Calculated properties

Within r²SCAN+rVV10, P4/nmm LaCuOSe(101) on R-3c Al2O3(0001) is found to have a work of separation of 1.61 J/m², a shortest distance across of 1.77 Å and an interface dipole of -0.487 eV. Within r²SCAN+rVV10, Pnma YScO3(110) on Cmcm MgTi2O5(110) is found to have a work of separation of 1.66 J/m², a shortest distance across of 1.93 Å and an interface dipole of -1.74 eV. In₂Se₃(10-10) (P6₁) deposited on KErS₂(0001) (R-3m) was studied in r²SCAN+rVV10, where its work of separation equals 0.692 J/m², its shortest distance across equals 2.50 Å and its interface dipole equals 3.88 eV. TaB(010) (Cmcm) deposited on Ru(0001) (P6₃/mmc) was studied in r²SCAN+rVV10, where its work of separation equals 5.98 J/m², its shortest distance across equals 2.14 Å and its contact potential equals -0.190 eV. P4/mcc NbTe4(100) on P4/mcc TaTe4(100) was studied in r²SCAN+rVV10, where its work of separation equals 0.541 J/m², its shortest distance across equals 2.96 Å and its contact potential equals -0.0309 eV. Within r²SCAN+rVV10, BaWO₄(001) (I4₁/a) deposited on Bi₂TeO₆(010) (Cmce) is found to have a work of separation of 0.934 J/m², a shortest distance across of 2.42 Å and an interface dipole of -1.30 eV. Within r²SCAN+rVV10, Ti₅Se₄(110) (I4/m) deposited on AlInAs₂(100) (P-4m2) [zincblende (110)] (remark: this method failed a lab check: work of separation) is found to have a work of separation of 0.562 J/m². Within r²SCAN+rVV10, F-43m InAs(110) on I-43d Bi4Si3O12(110) is found to have a work of separation of 0.445 J/m², a shortest distance across of 2.08 Å and an interface dipole of 0.429 eV.